First-principles data

crystal & space group & method & result \\
\hline
trigonal B$_4$CsO$_6$ & P$\bar{3}$, trigonal & r2SCAN & calculated band gap E$_g$ 3.1 eV \\
tetragonal Ni$_3$Sc$_5$ & P4/ncc, tetragonal & r2SCAN & ρ 4.56 g/cc; cohesive energy 4.59 eV atom⁻¹; DOS at E$_F$ 0.775 per eV per atom \\